VGaTe₄ (P2/m)
functional: r²SCAN+D3(BJ)
remark: doubtful: it includes the strain energy of another functional's geometry
formation energy per atom: -0.24 eV/atom

cubic perovskite calcium hafnate
functional: DFT (PBEsol)
remark: doubtful
formation energy per atom: -3.35 eV/atom
measured: CaHfO3 (Pnma): formation enthalpy = -425.1 kcal/mol (298 K)

CoPdF4 (Cmmm)
functional: DFT (PBE)
remark: doubtful: the run may have ended in a false, metastable or unconverged electronic or spin state
formation energy per atom: -1.39 eV/atom

In₈SeS₄Te₃ (Cmm2)
functional: DFT-LDA
remark: doubtful: it includes the strain energy of another functional's geometry
formation energy per atom: -0.39 eV/atom